Calculated properties

r2SCAN-D4/SMD//B3LYP-D4 gives Al–O bond cleavage in Al(OH)F(H2O)-OAl(OH)2(H2O) (a cluster model of Al2O3) by F⁻ in aqueous solution (3 further explicit waters, etchant at 1 mol/L, a path on which the metal first binds the new group) (remark: this method missed its lab check; the metal has fewer neighbors than in many solids, so may react far more easily than its film; the metal may hold too few waters; ωB97M-V's barriers on metals are below measured ones; forms with a further bridge, which can be much lower, were left out) a Gibbs energy barrier at 25 °C (largest rise from the reactants or any minimum reached first) of 26.7 kJ/mol and a log10 of the Eyring rate per bond in s⁻¹ (25 °C, 1 mol/L of etchant) of 8.1.

ωB97M-V//ωB97X-D3(BJ) gives the reaction AsS2(g) + e⁻ → AsS(g) + S⁻(g) (remark: not checked against measurements) a thermochemical threshold energy at 0 K of 0.39 eV.

ωB97X-D3(BJ) predicts that gaseous HfCl4(CO)⁻ (doublet, anion of: carbonyltetrachlorohafnium) has a shortest Hf-Cl distance (center to ligand) of 2.401 Å, a longest Hf-Cl distance (center to ligand) of 2.426 Å, a Hf-C distance of 2.195 Å, a smallest C-Hf-Cl angle of 80 degrees, a largest C-Hf-Cl angle of 124 degrees and a smallest Cl-Hf-Cl angle of 95 degrees.

scalar-relativistic Hartree-Fock gives a pair of neutral Os atoms in vacuum (lowest electronic state found, relative to the separate atoms) (remark: not checked against measurements) an interaction energy (0.45 Å apart) of 7598.3 eV, an interaction energy (0.5 Å apart) of 5337.7 eV, an interaction energy (0.6 Å apart) of 2694.7 eV, an interaction energy (0.7 Å apart) of 1472.3 eV, an interaction energy (0.8 Å apart) of 840.4 eV and an interaction energy (0.9 Å apart) of 492.6 eV.

r2SCAN+rVV10 predicts that P42/nmc tetragonal Hf0.5Zr0.5O2, Ca on 3.12% of cation sites, compensating O vacancies on 1.56% of O sites (clamped to the polar phase's (111) plane at -3% biaxial strain, in its own lowest orientation, one quasi-random Zr16Hf15CaO63 cell) (remark: not checked against measurements; the tetragonal cell is distorted, and is tetragonal only on average) has a shortest edge of the pseudocubic cell of 5.118 Å, a middle edge of the pseudocubic cell of 5.127 Å and a longest edge of the pseudocubic cell of 5.257 Å.

RPBE-D3//r2SCAN+rVV10 gives Zr(NMe2)4 adsorbed on bare anatase TiO2(101) (coverage 0.52 per nm², intact) (remark: not checked against measurements; partly dissociated, with a bond stretched by over 18%) an adsorption energy (negative if bound) of -2.94 eV.

RPBE on rescaled r2SCAN geometries gives an unsupported 3.1-nm-thick nanosheet with (100) faces, made of cubic gold (Au) (space group Fm-3m) (15 atomic layers) (remark: this method missed its lab check on elements' work functions) a work function of 4.89 eV.

r2SCAN+rVV10 gives the band of the torsion of OH bonded to Ga (mixed with the Ga-O stretch of OH bonded to Ga; torsion of OH2 bonded to Ga; the highest in wavenumber of 4 such; one mode per cell) on GaN(0001) with Ga on-top site coverages θ(OH) = 0.75 and θ(H2O) = 0.25 (1.0 nm² cell) (remark: the slab has an unscreened polarization field) a share of the named motion in the band of 55 %.

r2SCAN+rVV10 gives Al0.75Sc0.25N (wurtzite), B content 8.33% of cation sites ((0001) film at -2% biaxial strain, one quasi-random Al32Sc12B4N48 cell, single domain) a clamped-ion piezoelectric constant e33 of -0.64 C/m², an internal-strain part of the piezoelectric constant e33 of 2.35 C/m² and a clamped-ion elastic constant C33 of 445 GPa.

GGA-PBEsol gives a 3-atom Ti cluster on bare TiN(111), ending in Ti (lowest flat-lying form) (remark: includes a change of the slab's own moment; the slab's magnetism may be an artefact) a shortest Ti-Ti distance within the cluster of 2.69 Å, a shortest distance to a surface Ti atom of 2.59 Å, a net Hirshfeld spin moment on the cluster of 2.1 μB and an adhesion energy against the free cluster frozen in this shape (positive if bound) of 10.76 eV.

B2GP-PLYP-D3(BJ)//ωB97X-D3(BJ) predicts that the gas-phase dissociation TaCl4I → TaCl4 + I (remark: not checked against measurements; includes a large, rough spin-orbit shift) has a bond dissociation energy at 0 K of 2.40 eV.

ωB97M-V/SMD//B3LYP-D4 predicts that the second transition state in the aqueous oxidation of the Si-H bond of Si(OSiH3)(SiH3)(OH)-H (a cluster model of silicon with oxygen) by H2O2 (3 further explicit waters, etchant at 1 mol/L, multistep oxidation; at this point: H-O forms, Si-H breaks, O-O breaks and H transfer) has a Si-H Wiberg bond order (bond to the leaving group) of 0.54, an intrinsic atomic orbital charge on the central Si of 1.31 e and an intrinsic atomic orbital charge on the leaving H of -0.19 e.

ωB97M-V/SMD//B3LYP-D4 gives the second transition state in the aqueous cleavage of the Si-N bond of Si(NHSiH3)2(OH)-NHSiH3 (a cluster model of silicon nitride) by OH⁻ with N(CH3)4⁺ (3 further explicit waters, etchant at 1 mol/L, its parts already together, associative path; at this point: H transfer) a Si-N Wiberg bond order (bond to the leaving group) of 0.48, an intrinsic atomic orbital charge on the central Si of 1.73 e and an intrinsic atomic orbital charge on the leaving N of -1.04 e.

harmonic transition-state theory on r2SCAN+rVV10//rev-vdW-DF2 gives CH2OH* dissociation to CHOH* + H* at the (211) surface of rhodium (remark: the same calculation in rev-vdW-DF2 missed its lab check on barriers; the slab's lower magnetic state isn't used) a log10 of the forward rate constant in s⁻¹ (200 °C) of 11.8, a log10 of the forward rate constant in s⁻¹ (300 °C) of 12.1, a log10 of the forward rate constant in s⁻¹ (400 °C) of 12.3 and a log10 of the backward rate constant in s⁻¹ (300 °C, per site at unit coverages) of 7.1.

scalar-relativistic r2SCAN gives an isolated system of one neutral fluorine atom and one neutral indium atom (lowest electronic state found) an energy of the next electron configuration found above the lowest (0.45 Å apart) of 0.92 eV, an energy of the next electron configuration found above the lowest (1 Å apart) of 0.55 eV and an energy of the next electron configuration found above the lowest (1.1 Å apart) of 0.51 eV.

RPBE gives a Si dangling bond back-bonded to two O atoms and one Si atom near the SiO2/Si0.75Ge0.25(110) interface (Si0.75Ge0.25 strained to Si) (1.4 Å into the amorphous SiO2 from interface 1, total charge 0, reaction: Si• + HF → Si-F + H) (remark: one path at one site in one model; not checked against measurements) an energy of the initial state relative to the neutral dangling bond alone and HF in the gas of 0.88 eV, an energy of the transition state relative to the neutral dangling bond alone and HF in the gas of 1.53 eV, an energy of the final state relative to the neutral dangling bond alone and HF in the gas of -0.01 eV and a reaction energy from separated reactants to separated products of -0.19 eV.

DD-RSH-CAM predicts that an interstitial N atom (N_i) in orthorhombic GeAsSe (space group Pnna) (remark: a lower state may be missing; this method missed its lab check on levels) has an emission width at 300 K (hole capture at charge -1) of 0.28 eV.

G₀W₀@r2SCAN + r2SCAN relaxation energies predicts that an interstitial F atom (F_i) in cubic boron nitride (BN) (space group F-43m) (remark: a lower state may be missing; the host's gap may be too narrow; not converged with the cell's size; not checked against measurements) has a transition level above valence band (+1/0) of 3.29 eV and a transition level above valence band (0/-1) of 3.57 eV.

r²SCAN gives an O atom (bonded to 1 Ga and 3 Zn; 3.02 Å from the defect) at an O vacancy (charge +2; the missing O was bonded to 1 In, 1 Ga and 2 Zn; nearest metals In at 2.4 Å, Zn at 2.5 Å, Zn at 2.8 Å, Ga at 3.0 Å and Ga at 3.3 Å) in amorphous phase of In-Ga-Zn-O with 1:3:2 cation stoichiometry (remark: not checked against measurements; a learned potential made the glass; without the cell's charged background, about 0.2 eV higher per unit of positive charge; with the core hole its sign may differ) an initial-state O 1s binding-energy shift (relative to its element's mean in the defect-free film) of -0.38 eV and an initial-state O 1s binding-energy shift (relative to the same atom without the defect) of 0.35 eV.

transition-state theory on optB88-vdW//r2SCAN+rVV10 gives the reaction C5H9O2* + H2 → tBuCOOH + H* at a full inhibitor layer of pivalic acid (bound by tBuCOOH + OH* → C5H9O2* + H2O; 2.8 per nm²) on amorphous SiO2 film surface with an areal OH density of 4.1/nm² (1.45 nm² cell, gas at 10 Pa) (remark: r2SCAN+rVV10 missed its lab check on layers' densities and losses; one patch of a glass that a learned potential made; the loss may only thin the layer; the slab has a lower form) a log10 of the net rate per site in s⁻¹, ignoring competing reactions (150 °C) of -18.9, a log10 of the net rate per site in s⁻¹, ignoring competing reactions (250 °C) of -14.8, a log10 of the net rate per site in s⁻¹, ignoring competing reactions (350 °C) of -12.1 and a log10 of the net rate per site in s⁻¹, ignoring competing reactions (450 °C) of -10.1.

r2SCAN-D4/SMD//B3LYP-D4 gives H2PO4⁻-induced splitting of Hf(OH)3-OHf(OH)3 (HfO2 model cluster) at its Hf–O bond under aqueous conditions (3 further explicit waters, etchant at 1 mol/L, a path on which the metal first binds the new group) (remark: this method missed its lab check; in ωB97M-V/SMD it lies below a neighboring minimum, so is no barrier from that side; includes the metal's uptake of water; the metal may hold too few waters; forms with a further bridge, which can be much lower, were left out) a Gibbs energy of the first transition state relative to the separated reactants (Hf-O forms, 25 °C) of -68.3 kJ/mol and a Gibbs energy of the second transition state relative to the separated reactants (H transfer, 25 °C) of -85.8 kJ/mol.

HSE gives interstitial H near the Al2O3/Al0.25Ga0.75N(0001) interface (5.0 Å into the Al0.25Ga0.75N from interface 2, the N face, (000-1), of Al0.25Ga0.75N against Al2O3, bonded to 1 Ga + 1 N at charge +1, bonded to 1 Al + 2 Ga at charge -1) (remark: one site in one model) a net spin moment (charge state -1) of 0.00 μB, a length of the H atom's shortest bond, to Al (charge state -1) of 1.733 Å and an intrinsic atomic orbital (IAO) charge of the H atom (charge state -1) of -0.27 e.

ωB97M-V//ωB97X-D3(BJ) predicts that the gas-phase dissociative ionization e⁻ + IrCp(C2Me2) → IrCp + MeC≡CMe⁺ + 2 e⁻ (C2Me2: 2-butyne) (remark: not checked against measurements) has a thermochemical threshold energy at 0 K of 13.45 eV.

HSE gives Nb at the Si position (NbSi) in 4H-silicon carbide (on the quasi-cubic site of Si, net spin 1 μB at charge 0 and 2 μB at charge -1) (remark: such barriers missed their lab check, and real ones can be far lower) a classical capture barrier from the configuration-coordinate curves (electron capture at charge 0) of 0.00 eV and a Marcus capture barrier (electron capture at charge 0) of 0.00 eV.

HSE gives a (Ga2Al)≡N• dangling bond near the SiO2/polar Al0.25Ga0.75N interfaces (1.1 Å into the Al0.25Ga0.75N from interface 2, the N face, (000-1), of Al0.25Ga0.75N against SiO2) (remark: one site in one model; this method failed its lab check on Si and SiC) a vertical level above valence band of Al0.25Ga0.75N (charge 0 to -1) of 2.60 eV, a relaxation energy after the vertical transition (charge 0 to -1) of 0.85 eV, a vertical level above valence band of Al0.25Ga0.75N (charge -1 to 0) of 0.96 eV, a relaxation energy after the vertical transition (charge -1 to 0) of 0.78 eV and a mass-weighted displacement ΔQ between the charge states (0/-1) of 2.1 amu^½ Å.

r²SCAN gives an O atom (neighbours In at 2.08 Å (which has 4 O), In at 2.11 Å (6 O), Zn at 2.11 Å (4 O), In at 2.25 Å (6 O); 2.93 Å from the defect) at an O vacancy holding one H (charge 0; as H on metal; the missing O was bonded to 3 In and 1 Ga; nearest metals In at 1.8 Å, In at 1.9 Å, In at 2.5 Å, In at 3.3 Å and In at 3.4 Å) in amorphous phase of In-Ga-Zn-O with 4:1:1 cation stoichiometry (remark: a learned potential made the glass; it may ionize in a larger cell; this form is never the stable one in HSE06) a net s spin on the atom (in its PAW sphere) of 0.007 electrons and a net p spin on the atom (in its PAW sphere) of 0.079 electrons.

harmonic transition-state theory on RPBE//rev-vdW-DF2 predicts that the reaction SiCl3I* → SiCl2I* + Cl* on Si-terminated MnP-type RhSi(011) (axes b < a < c) (remark: further bonds break past the saddle; the reactant is unbound in this method, so this means little) has a log10 of the forward rate constant in s⁻¹ (200 °C) of 8.3, a log10 of the forward rate constant in s⁻¹ (300 °C) of 9.1 and a log10 of the forward rate constant in s⁻¹ (400 °C) of 9.6.

GGA-PBEsol predicts that polar orthorhombic (Pca21) ZrO2 with Co on 9.38% of the cation sites and compensating vacancies on 4.69% of the O sites (stress-free, one quasi-random Zr29Co3O61 cell) (remark: not checked against measurements; the gap is narrow, which makes responses unsure) has a mean optical permittivity of 5.61.

optB88-vdW//r2SCAN+rVV10 predicts that the reaction NH2* + BuSH → SBu* + NH3 (BuSH = butanethiol) on amorphous Si3N4 with 4.3 NH2 and 4.3 NH per nm² (1.16 nm² cell) (remark: r2SCAN+rVV10 missed its lab check on barriers; its edge-sharing tetrahedra may be unusually reactive; one patch of a glass that a learned potential made; the slab has a lower form) has an activation barrier (from the adsorbed state) of 1.01 eV and a transition-state energy (relative to the separated reactants) of 0.14 eV.

r2SCAN+rVV10 predicts that the etch step (*Ge)(*GeF)(*Si)SiF → the surface without it + SiF2(g) (SiF2 leaving, with its neighbour's F) on Si0.5Ge0.5(100)-(2×1), with one F on each dimer atom (at a site where one Si atom starts bonded to F at 1.59, Si at 2.36, Ge at 2.39, Ge at 2.47 Å, 1.22 nm² cell) (remark: not checked against measurements; one random arrangement of the alloy) has a reaction energy (to the separated products, at the best site found) of 3.27 eV.

B2GP-PLYP-D3(BJ)//ωB97X-D3(BJ) gives gaseous CF3I (name: trifluoroiodomethane) a vertical ionization energy of 10.44 eV and an adiabatic ionization energy of 10.15 eV.

ωB97M-V/C-PCM//B3LYP-D4 with no outer waters gives the aqueous half-reaction [SnF(OH)3(H2O)2] + 2 H⁺ + 2 e⁻ ⇌ [SnF(OH)(H2O)2] + 2 H2O (remark: the same calculation in ωB97M-V/SMD missed its lab check) a standard reduction potential vs SHE of 0.30 V.